Calculated properties

amorphous SiO2 with 4.1 OH per nm², band of the umbrella of CH3 bonded to Si (2 modes per cell) at the reacting site after the step O-H* + SiMe3(NEt2) → O-SiMe2(NEt2)* + CH4, 1.5 nm² cell by rev-vdW-DF2 (remark: such values missed their lab check in r2SCAN+rVV10; one small patch, and a learned potential made the glass; the product may have lower forms) → intensity-weighted average harmonic wavenumber 1248 1/cm
hydroxylated ($\bar{1}$11) face of monoclinic-phase HfO$_{2}$ with singly coordinated OH at 2.3 nm⁻² and bridging OH at 2.3 nm⁻², band of the Hf-O stretch of OH bonded to two Hf (mixed with the bend of OH bonded to two Hf; the higher in wavenumber of 2 such; one mode per cell) at the reacting site before the step O-HfCl3* + H2O → O-HfCl2(OH)* + HCl (earlier: HfCl4 binds at O-H and loses Cl as HCl), cell area 1.3 nm² by DFT (PBEsol) (remark: such values missed their lab check in r2SCAN+rVV10; less sure, as it couples to atoms that were held) → ω$_{harm}$ 597 1/cm
GaAs, B at the Ga position next to a H interstitial defect, charge +1, Cs symmetry, local vibrational mode: the 2nd highest of 6, shared by the defect's B and H by r2SCAN meta-GGA (remark: the structure may be metastable in r2SCAN) → harmonic vibrational wavenumber 617 1/cm, vibrational wavenumber in the harmonic approximation using a cell with 64 sites and a single k point 614 1/cm, mode wavenumber in the harmonic approximation (defect B as B-10 rather than B-11) 627 1/cm
β-phase Si$_{3}$N$_{4}$ (10$\bar{1}$0) surface with areal densities of 4.5 NH$_{2}$/nm² and 4.5 NH/nm², band of the symmetric C-H stretch of CH3 bonded to Si (3 modes per cell) at the reacting site after the step N-H* + SiMe3(NMe2) → N-SiMe3* + HNMe2, cell area 1.3 nm² by DFT (PBEsol) (remark: such values missed their lab check in r2SCAN+rVV10; the product may have lower forms) → intensity-weighted average harmonic wavenumber 2944 1/cm